Compound  Functional  Remark  Result
a single Pb adatom on Ir(100)  PBEsol  the same calculation in r2SCAN+rVV10 missed its lab check on barriers  activation energy for adatom hopping along the easiest direction 0.562 eV
single zirconium atom on the (100) face of copper  PBEsol  the same calculation in r2SCAN+rVV10 missed its lab check on barriers  activation energy for adatom hopping along the easiest direction 0.488 eV; barrier for replacement of a surface-layer atom by the adatom (exchange process) 0.672 eV
single tantalum atom on the (211) face of molybdenum  PBEsol  the same calculation in r2SCAN+rVV10 missed its lab check on barriers  activation energy for adatom hopping along the easiest direction 0.538 eV; second-lowest directional hopping barrier for surface diffusion 2.790 eV; barrier for replacement of a surface-layer atom by the adatom (exchange process) 1.281 eV
single iron atom on the (110) face of rhodium  r2SCAN+rVV10  this method missed its lab check on barriers; the slab's magnetism may be an artefact  activation energy for adatom hopping along the easiest direction 0.450 eV; second-lowest directional hopping barrier for surface diffusion 1.556 eV; barrier for replacement of a surface-layer atom by the adatom (exchange process) 0.663 eV
single zinc atom on the (110) face of tungsten  r2SCAN+rVV10  this method missed its lab check on barriers  activation energy for adatom hopping along the easiest direction 0.316 eV
P on 1L 1T-HfS2 (one adsorbed atom)  r2SCAN+rVV10  this method missed its lab check on barriers  activation energy for adatom hopping along the easiest direction 0.448 eV
a single Cu adatom on Co(0001) with a quarter monolayer of Cl  r2SCAN+rVV10  not checked against measurements; the search for paths was incomplete; a lower site may have been missed; the adatom is metastable, as it's lower once it enters or rearranges the surface; it may sink or react before it hops; the added element's arrangement is assumed  activation energy for adatom hopping along the easiest direction 0.164 eV
single molybdenum adatom on gold (111) subjected to 1.5% in-plane biaxial compression  r2SCAN+rVV10  not checked against measurements; the adatom is metastable, as it's lower once it enters or rearranges the surface  activation energy for adatom hopping along the easiest direction 0.053 eV